Calculated properties

1. BaCa3Sr2Fe2O12 (P-4): GGA-PBEsol (remark: doubtful: the cell and its end members may not have kept one structure) energy of mixing from Ba2SrFeO6 and Ca2SrFeO6 in the I4/m structure 7.082 meV/atom
2. Ba3CaSr2Fe2O12 (P-4): GGA-PBEsol (remark: doubtful: the cell and its end members may not have kept one structure) energy of mixing from Ba2SrFeO6 and Ca2SrFeO6 in the I4/m structure 16.73 meV/atom